RbBaFe3O6 [C2221]; DFT-r2SCAN; density: 3.97 g/cm³; energy above competing phases: 128 meV/atom; cohesive energy: 4.99 eV/atom